DFT results

Task: estimate the TASK result for VKHFBr2 (space group Pmmm, #47).
Answer: calculated band gap 0.00 eV

Task: estimate the HSE06 result for CuScLu2O6 (space group P-1, #2).
Answer: calculated smallest direct gap 2.286 eV and median energy of the optical transitions 8.345 eV